DFT results

## single Zr-for-Mo substitution 2.4 Å deep in the Si-terminated (10-11) slab of hexagonal MoSi2
rev-vdW-DF2 results
remark: this method missed its lab check on pure metals
substitution energy (Zr taken from solid Zr, Mo returned to solid Mo): 0.25 eV
segregation energy (from the like site 4.6 Å deep, negative if this site is favored): 0.15 eV

## Si/Ti-terminated (131) surface of C54-type TiSi2 containing one Ir-on-Ti point defect 2.8 Å deep, axes a < b < c
rev-vdW-DF2 results
remark: this method missed its lab check on pure metals
substitution energy (Ir taken from solid Ir, Ti returned to solid Ti): 0.75 eV
segregation energy (from the like site 4.6 Å deep, negative if this site is favored): 0.23 eV

## single Pt_Ti substitution 2.2 Å below the (100) surface of TiN
r2SCAN+rVV10 on rescaled rev-vdW-DF2 geometries results
remark: the same calculation in rev-vdW-DF2 missed its lab check on pure metals; run without spin, though it may be magnetic
substitution energy (Pt taken from solid Pt, Ti returned to solid Ti): 6.57 eV
segregation energy (from the like site 4.2 Å deep, negative if this site is favored): -1.10 eV